1. molybdenum sulfide MoS2, ultrathin sheet, uniaxial strain εyy = +1.6%, y in-plane and ⊥ shortest lattice vector: PBE E(ε) − E(0) 2.615 meV per atom, uniaxial stress (tension positive) 1.897 N/m
2. gallium phosphide GaP (#166), (0001) biaxial strain, ε = +0.75%: r2SCAN E(ε) − E(0) 1.340 meV per atom, average in-plane stress (σxx + σyy)/2 (tensile > 0) 1.413 GPa
3. GaAlSb2 (P-4m2), +2% uniaxial strain along [110]: PBE E(ε) − E(0) 2.063 meV per atom, tension-positive uniaxial stress 1.119 GPa
4. luzonite-type In3GaAs4 (P-43m), -1.5% biaxial strain in the (001) plane: PET-OMat-S (machine-learned potential) E(ε) − E(0) 2.971 meV per atom, average in-plane stress (σxx + σyy)/2 (tensile > 0) -1.143 GPa